Computed values

HSE06 run on Mg3Zr2Ga3 (Pmmm), Li substituting for Mg (site 1 of 3), 1 in 12 finished: density of states within about 0.4 eV of the Fermi level = 0.283 states/eV per atom
HSE12s run on NiCoGe₄ (No. 69), substitutional Sn impurity at the Ge site, 1 in 16 finished: density of states within about 0.4 eV of the Fermi level = 0.261 states/eV per atom
r2SCAN run on Pt₂Fe₉Mn (No. 123), substitutional Ru impurity at the Fe site (site 3 of 4), 1 in 36 finished: density of states within about 0.4 eV of the Fermi level = 0.780 states/eV per atom, spin polarisation near the Fermi level = -51.17 %, net spin moment of the cell = 114.4 μB, largest spin moment on one atom = 3.205 μB
HSE06 run on VNb₂Ta₄C₇ (No. 160), substitutional Sn impurity at the Ta site (site 3 of 4), 8.33% Sn finished: density of states within about 0.4 eV of the Fermi level = 0.282 states/eV per atom